Calculations on Si2H6 on the Si-precovered (14.5 atoms nm⁻²), Si-terminated tetragonal WSi2(112) surface (in-plane cell area 1.24 nm²) with rev-vdW-DF2 (remark: the surface itself rearranges; the layer rearranges into a lower form than its reference; an adsorbed state may be short-lived; the search may have missed a lower arrangement of the layer) yield a length of the longest Si-H bond within the adsorbed species of 1.50 Å and a Si–Si bond length in the adsorbate of 2.35 Å.